First-principles data

Crystal	System	Theory	Result
wurtzite aluminum nitride	+3.38% [11-20]/[1-100] shear strain	r2SCAN	directional harmonic mean hole mass ⟨1/m_h*⟩⁻¹ 0.716 m₀; strain energy per atom 5.011 meV per atom; stress in shear 4.563 GPa
urea phase I (CH4N2O)	under an applied pressure of 2 GPa	TASK	directional harmonic mean hole mass ⟨1/m_h*⟩⁻¹ 5.517 m₀